First-principles data

* threefold-coordinated Si atom with one dangling bond and three Si neighbours, near the interface between HfSiO4 and Si(001), 0.5 Å into the Si from interface 2, the lower (001) face of Si against HfSiO4, total charge 0, reaction: Si-H + H2O → Si-OH + H2: r2SCAN+rVV10 (remark: one path at one site in one model; not checked against measurements) energy of the initial state relative to the neutral passivated site alone and H2O in the gas -0.38 eV, energy of the transition state relative to the neutral passivated site alone and H2O in the gas 0.93 eV, energy of the final state relative to the neutral passivated site alone and H2O in the gas -0.79 eV